| Compound | Case | Method | Remark | Si 2p3/2 XPS binding energy referred to the vacuum level of the surface before adsorption and calibrated to a single measured peak [eV] | Silicon 2p3/2 core-electron binding energy shift (ΔCEBE) from the same level in the substrate [eV] |
|---|---|---|---|---|---|
| 2×1-reconstructed Si(100) slab with both atoms of every dimer singly F-terminated | surface Si atom (bonded to 3 Si, and to Cl of the adsorbate; 1.5 Å below the adsorbate-free surface's top heavy atom) beside reacted HfCl4 (split into Cl3FHf (with F from the slab, on F) and Cl (on Si)), surface coverage 0.85 nm⁻² | HSE06 ΔSCF on r²SCAN+rVV10 geometries | its lab check passed, but had no case like this; other products may be lower | 106.53 | 0.81 |